Simulation summary

Task: estimate the B2GP-PLYP-D3(BJ)//ωB97X-D3(BJ) result for gaseous Si(NHtBu) (name: (tert-butylamido)silicon) (remark: not checked against measurements).
Answer: VIE 6.33 eV and adiabatic ionisation energy 6.21 eV

Task: estimate the CCSD(T)//ωB97X-D3(BJ) result for gaseous VOF (name: fluorooxovanadium) (remark: not checked against measurements; spin-contaminated).
Answer: VIE 9.23 eV

Task: estimate the PBE0-D3(BJ)//ωB97X-D3(BJ) result for gaseous Te(CF3)Cl (name: chloro(trifluoromethyl)tellurium) (remark: not checked against measurements).
Answer: VIE 9.14 eV, adiabatic ionisation energy 8.96 eV, vertical EA 1.01 eV, adiabatic electron affinity (EA_a) 2.06 eV and vertical detachment energy (VDE) of the anion 3.55 eV

Q: What does B2GP-PLYP-D3(BJ)//ωB97X-D3(BJ) give for gaseous MgBr(NH2) (name: amidobromomagnesium) (remark: not checked against measurements)?
A: The VIE is 9.14 eV, the adiabatic ionisation energy is 8.87 eV, the vertical EA is 0.19 eV, the adiabatic electron affinity (EA_a) is 0.66 eV and the vertical detachment energy (VDE) of the anion is 1.38 eV.

Task: estimate the CCSD(T)//ωB97X-D3(BJ) result for gaseous RuF(OH) (name: fluoro(hydroxo)ruthenium) (remark: not checked against measurements).
Answer: VIE 9.92 eV, vertical EA 1.69 eV, adiabatic electron affinity (EA_a) 1.81 eV and vertical detachment energy (VDE) of the anion 1.91 eV

Q: What does ωB97M-V//ωB97X-D3(BJ) give for gaseous Ru(CO)4(PF3) (name: tetracarbonyl(trifluorophosphine)ruthenium) (remark: not checked against measurements)?
A: The VIE is 8.44 eV, the adiabatic ionisation energy is 7.45 eV, the adiabatic electron affinity (EA_a) is 0.72 eV and the vertical detachment energy (VDE) of the anion is 2.05 eV.

Task: estimate the CCSD(T)//ωB97X-D3(BJ) result for gaseous BMeBr2 (name: dibromo(methyl)borane).
Answer: VIE 10.56 eV and adiabatic ionisation energy 10.19 eV

Task: estimate the ωB97M-V//ωB97X-D3(BJ) result for gaseous EtOH (name: ethanol).
Answer: VIE 10.61 eV and adiabatic ionisation energy 10.17 eV

Task: estimate the r2SCAN-D4//ωB97X-D3(BJ) result for gaseous MoBr3 (name: molybdenum tribromide) (remark: not checked against measurements).
Answer: VIE 8.51 eV, adiabatic ionisation energy 8.44 eV, vertical EA 1.92 eV, adiabatic electron affinity (EA_a) 2.53 eV and vertical detachment energy (VDE) of the anion 3.01 eV

Task: estimate the PBE0-D3(BJ)//ωB97X-D3(BJ) result for gaseous nPrNH2 (name: propylamine).
Answer: VIE 9.15 eV and adiabatic ionisation energy 8.46 eV

Task: estimate the ωB97M-V//ωB97X-D3(BJ) result for gaseous Sn(NH2) (name: amidotin) (remark: not checked against measurements).
Answer: VIE 6.61 eV, adiabatic ionisation energy 6.58 eV, vertical EA 0.33 eV, adiabatic electron affinity (EA_a) 0.52 eV and vertical detachment energy (VDE) of the anion 0.73 eV

Q: What does B2GP-PLYP-D3(BJ)//ωB97X-D3(BJ) give for gaseous CaH (name: calcium monohydride) (remark: not checked against measurements)?
A: The VIE is 5.69 eV, the adiabatic ionisation energy is 5.66 eV, the vertical EA is 0.72 eV, the adiabatic electron affinity (EA_a) is 0.77 eV and the vertical detachment energy (VDE) of the anion is 0.78 eV.

Task: estimate the PBE0-D3(BJ)//ωB97X-D3(BJ) result for gaseous SiMe3(NCO) (name: (isocyanato)trimethylsilane) (remark: not checked against measurements).
Answer: VIE 9.98 eV and adiabatic ionisation energy 9.49 eV

Q: What does B2GP-PLYP-D3(BJ)//ωB97X-D3(BJ) give for gaseous In(NHMe) (name: (methylamido)indium) (remark: not checked against measurements)?
A: The VIE is 7.88 eV and the adiabatic ionisation energy is 7.25 eV.

Task: estimate the CCSD(T)//ωB97X-D3(BJ) result for gaseous AlMe3(PH3) (name: trimethyl(phosphine)aluminium) (remark: not checked against measurements).
Answer: VIE 9.28 eV and adiabatic ionisation energy 8.23 eV

Task: estimate the ωB97M-V//ωB97X-D3(BJ) result for gaseous Ti(MeCp)I3 (name: triiodo(methylcyclopentadienyl)titanium) (remark: not checked against measurements).
Answer: VIE 8.51 eV and adiabatic IE with rearrangement upon ionization 8.31 eV

Q: What does PBE0-D3(BJ)//ωB97X-D3(BJ) give for gaseous imidazole?
A: The VIE is 8.95 eV and the adiabatic ionisation energy is 8.65 eV.

Task: estimate the r2SCAN-D4//ωB97X-D3(BJ) result for gaseous FeI(CO) (name: carbonyliodoiron) (remark: not checked against measurements).
Answer: VIE 8.37 eV, adiabatic ionisation energy 8.43 eV and adiabatic electron affinity (EA_a) 1.51 eV

Task: estimate the B2GP-PLYP-D3(BJ)//ωB97X-D3(BJ) result for gaseous ZnCp2 (name: bis(cyclopentadienyl)zinc) (remark: not checked against measurements).
Answer: VIE 7.74 eV, adiabatic ionisation energy 7.49 eV, adiabatic electron affinity (rearranged anion) 0.52 eV and vertical detachment energy of the rearranged negative ion 1.78 eV

Q: What does B2GP-PLYP-D3(BJ)//ωB97X-D3(BJ) give for gaseous Fe(CO) (name: carbonyliron) (remark: not checked against measurements; a ground state's spin is unsure; the neutral has a lower form)?
A: The VIE is 6.58 eV, the vertical EA is 0.69 eV and the adiabatic electron affinity (EA_a) is 0.72 eV.

Task: estimate the B2GP-PLYP-D3(BJ)//ωB97X-D3(BJ) result for gaseous CFClBrI (name: bromochlorofluoroiodomethane).
Answer: VIE 9.86 eV and adiabatic ionisation energy 9.68 eV

Q: What does PBE0-D3(BJ)//ωB97X-D3(BJ) give for gaseous SnBr3I (name: tribromoiodotin) (remark: not checked against measurements)?
A: The VIE is 9.92 eV, the adiabatic ionisation energy is 9.61 eV and the adiabatic electron affinity (EA_a) is 2.73 eV.

Q: What does r2SCAN-D4//ωB97X-D3(BJ) give for gaseous WO2(OiPr)2 (name: diisopropoxodioxotungsten) (remark: not checked against measurements)?
A: The VIE is 9.66 eV, the adiabatic ionisation energy is 9.50 eV, the adiabatic electron affinity (EA_a) is 0.70 eV and the vertical detachment energy (VDE) of the anion is 1.94 eV.

Q: What does ωB97M-V//ωB97X-D3(BJ) give for gaseous C3F3 (name: trifluoropropargyl radical) (remark: not checked against measurements)?
A: The VIE is 9.15 eV, the vertical EA is 1.12 eV and the vertical detachment energy (VDE) of the anion is 3.05 eV.